{"formula": "BaAg2BSe4", "sg": "I-42m", "case": "(100) face, t_film = 17.0 Å", "xc": "PBEsol", "surface energy per unit area [J/m²]": 0.4}
{"formula": "CsSnF2Br", "sg": "Cm", "case": "(010) face, t_film = 3.6 Å", "xc": "PBEsol", "nearest-neighbor distance averaged over all atoms [angstrom]": 2.339, "distance between the top and bottom atomic planes of the slab [angstrom]": 2.735, "separation of the closest pair of atoms [angstrom]": 2.011}